First-principles data

Within HSE06 with spin–orbit coupling, negative charge carriers (e⁻) in Ca4SbPO (#107) is found to have a 300 K Seebeck coefficient when doped to 1e+18 carriers per cubic centimeter of -358 uV/K, a 300 K Seebeck coefficient when doped to 1e+19 carriers per cubic centimeter of -173 uV/K and a 300 K Seebeck coefficient when doped to 1e+20 carriers per cubic centimeter of -52 uV/K.
Within r2SCAN with spin–orbit coupling, electrons in PbC10N2H8Br2 (C2/m) is found to have a 300 K Seebeck coefficient when doped to 1e+18 carriers per cubic centimeter of -627 uV/K, a 300 K Seebeck coefficient when doped to 1e+19 carriers per cubic centimeter of -428 uV/K, a 300 K Seebeck coefficient when doped to 1e+20 carriers per cubic centimeter of -234 uV/K and a 300 K Seebeck coefficient when doped to 1e+21 carriers per cubic centimeter of -58 uV/K.
Within r2SCAN with spin–orbit coupling, hole transport in ZrCaGeO5 (#2) is found to have a 300 K Seebeck coefficient when doped to 1e+18 carriers per cubic centimeter of 740 uV/K, a 300 K Seebeck coefficient when doped to 1e+19 carriers per cubic centimeter of 542 uV/K, a 300 K Seebeck coefficient when doped to 1e+20 carriers per cubic centimeter of 344 uV/K and a 300 K Seebeck coefficient when doped to 1e+21 carriers per cubic centimeter of 144 uV/K.
Electrons in La2Ti3O9 (C2/m) was studied in HSE06 with spin–orbit coupling, where its 300 K Seebeck coefficient when doped to 1e+18 carriers per cubic centimeter equals -532 uV/K, its 300 K Seebeck coefficient when doped to 1e+19 carriers per cubic centimeter equals -334 uV/K, its 300 K Seebeck coefficient when doped to 1e+20 carriers per cubic centimeter equals -146 uV/K and its 300 K Seebeck coefficient when doped to 1e+21 carriers per cubic centimeter equals -34 uV/K.